Simulation summary

At the RPBE on rescaled r2SCAN geometries level, a freestanding 0.73-nm-thick (111)-oriented thin film of Mo (space group Im-3m, cubic) (8-atomic-layer slab, ordered N adsorption on the top side at a coverage of 5.8 × 10¹⁴ atoms/cm²) (remark: not checked against measurements) shows an adsorption energy per N atom (against ½ N2, negative if bound, without zero-point energy) of -1.31 eV.
According to PBEsol on rescaled r2SCAN geometries, a freestanding 1.82-nm-thick (110)-oriented thin film of NiAl (space group Pm-3m, cubic) (9-atomic-layer slab, ordered N adsorption on the top side at a coverage of 8.6 × 10¹⁴ atoms/cm²) (remark: not checked against measurements) has an adsorption energy per N atom (against ½ N2, negative if bound, without zero-point energy) of 0.34 eV.
At the PBEsol on rescaled r2SCAN geometries level, a freestanding 0.67-nm-thick (111)-oriented thin film of Ir (space group Fm-3m, cubic) (3-atomic-layer slab, ordered N adsorption on the top side at a coverage of 7.8 × 10¹⁴ atoms/cm²) (remark: not checked against measurements) shows an adsorption energy per N atom (against ½ N2, negative if bound, without zero-point energy) of -0.03 eV.
According to RPBE on rescaled r2SCAN geometries, a freestanding 0.71-nm-thick (111)-oriented thin film of Al3Sc (space group Pm-3m, cubic) (3-atomic-layer slab, ordered N adsorption on the top side at a coverage of 3.5 × 10¹⁴ atoms/cm²) (remark: not checked against measurements) has an adsorption energy per N atom (against ½ N2, negative if bound, without zero-point energy) of -0.94 eV.
At the r2SCAN meta-GGA level, a free-standing 0.67 nm thick (110) film of W (space group Im-3m) (3 atomic layers, with 7 N atoms/nm² adsorbed in an ordered layer on the top face) (remark: not checked against measurements) shows an adsorption energy per N atom (against ½ N2, negative if bound, without zero-point energy) of -1.81 eV.
At the PBEsol on rescaled r2SCAN geometries level, a free-standing 1.9 nm thick (110) film of RuAl (space group Pm-3m) (9 atomic layers, with 7.9 N atoms/nm² adsorbed in an ordered layer on the top face) (remark: not checked against measurements) shows an adsorption energy per N atom (against ½ N2, negative if bound, without zero-point energy) of -0.32 eV.
According to RPBE on rescaled r2SCAN geometries, a freestanding 1.17-nm-thick (110)-oriented thin film of Ta (space group Im-3m, cubic) (5-atomic-layer slab, ordered N adsorption on the top side at a coverage of 6.5 × 10¹⁴ atoms/cm²) (remark: not checked against measurements) has an adsorption energy per N atom (against ½ N2, negative if bound, without zero-point energy) of -1.84 eV.
According to RPBE on rescaled r2SCAN geometries, a freestanding 0.78-nm-thick (001)-oriented thin film of MoSi2 (space group I4/mmm, tetragonal) (6-atomic-layer slab, Si-terminated on both sides, unrelaxed spacing of 1.29 Å to the subsurface Mo layer, ordered N adlayer of 9.7 atoms/nm² on the top surface) (remark: not checked against measurements) has an adsorption energy per N atom (against ½ N2, negative if bound, without zero-point energy) of -0.15 eV.
At the RPBE on rescaled r2SCAN geometries level, a freestanding 1.1-nm-thick (111)-oriented thin film of Rh (space group Fm-3m, cubic) (5-atomic-layer slab, ordered N adsorption on the top side at a coverage of 8 × 10¹⁴ atoms/cm²) (remark: not checked against measurements) shows an adsorption energy per N atom (against ½ N2, negative if bound, without zero-point energy) of 0.35 eV.
According to r2SCAN meta-GGA, a free-standing 1.18 nm thick (001) film of NbAs (space group I41md) (8 atomic layers, unlike faces with the top one Nb-terminated, with 8.3 N atoms/nm² adsorbed in an ordered layer on the top face) (remark: not checked against measurements; for the clean film: magnetic here, unlike the bulk, perhaps spuriously) has an adsorption energy per N atom (against ½ N2, negative if bound, without zero-point energy) of -0.65 eV.